First-principles data

r2SCAN predicts that the (100) Na₂TlPS₄ surface in I-42m, no. 121 (3.5 Å film) has an electron affinity of 3.54 eV.
PBEsol gives a film, in (100) orientation, of CaZn₂Al₂ intermetallic (about 8 Å thick, with Si for the outermost Al) (remark: doubtful) a DOS within ~0.2 eV of EF of 0.359 states/eV per atom.
r2SCAN+SOC gives a Ge dopant on a Ga site (Ge_Ga) (4-fold site) in Y₂Ir₄NiGa₃ intermetallic in C222, no. 21 (1 in 9) a DOS within ~0.4 eV of EF of 0.633 states/eV per atom.
r2SCAN predicts that indium aluminum antimonide (In₅Al₂Sb₇) in Imm2, no. 44 has an a-axis length of 4.564 Å, a unit-cell edge length b of 31.90 Å and a cell length c of 6.430 Å.
r2SCAN+D3(BJ)-ATM predicts that the (11-20) surface of VGe2 in P6222 (8.7 Å film) (remark: doubtful) has a DOS within ~0.2 eV of EF of 0.416 states/eV per atom.
r2SCAN gives the (110) surface of MgZrZn2 in P4/mmm (8.7 Å film) a DOS within ~0.2 eV of EF of 0.609 states/eV per atom.
PBEsol predicts that Nb₂Ru₂CN in Imma, no. 74 (remark: doubtful) has a ΔE_mix vs. P4/nmm NbRuN and P4/nmm NbRuC of 0.051 meV atom⁻¹.
HSE06 predicts that Pb substituting for Mo in MoAl5 in C2/c (1 in 6) has a DOS within ~0.4 eV of EF of 0.301 states/eV per atom.
HSE06 predicts that neutral antisite vanadium on the Cr sublattice (next to 1 Cr and 7 V) in V₁₃Cr₃ intermetallic in Amm2, no. 38 (32-atom cell) has a DOS within ~0.4 eV of EF of 1.068 states/eV per atom.
PBEsol predicts that Ag₂CuIn intermetallic in C2/m, no. 12 has a DOS within ~0.4 eV of EF of 0.303 states/eV per atom.
HSE03 predicts that the (010) surface of Ru3Pt2Ni in Cm (4.1 Å film) has a net magnetic moment μ of 0.86 μ_B/atom.
HSE06 gives a neutral vacant Ni site (Va_Ni) in MgNi₂In intermetallic in P4/mmm, no. 123 (32-atom cell) a DOS within ~0.4 eV of EF of 0.387 states/eV per atom.
r2SCAN+D3(BJ) predicts that BaPdO3 in C2/m has a calculated energy gap of 1.82 eV.
r2SCAN+D3(BJ)+SOC gives a neutral native S interstitial (Sᵢ) in ordered PtS₀.₈Se₁.₂ in P-3m1, no. 164 (45-atom cell, from the pure elements) (remark: doubtful: it includes the strain energy of another functional's geometry) an E_form of 1.31 eV.
TASK predicts that a two-dimensional crystal of MoTlOI₄ in C2, no. 5 (3 layers) (remark: not the ground state) has a maximum spin magnetic moment on a single atom of 1.029 μ_B.
r2SCAN+D3(BJ) gives the (11-20) surface plane of MgScCu₂Ga₂ intermetallic in P-3m1, no. 164 (8.5 Å film) an electron work function of 4.21 eV.